Calculated properties

Calculations on LaRh₂Al₂ (space group I4/mmm, #139) with r2SCAN yield a La 5d projected DOS at the Fermi level (states/eV per La atom) of 0.54, a La 4f projected DOS at the Fermi level (states/eV per La atom) of 0.064, a Rh 4d projected DOS at the Fermi level (states/eV per Rh atom) of 0.31 and an Al 3p projected DOS at the Fermi level (states/eV per Al atom) of 0.40.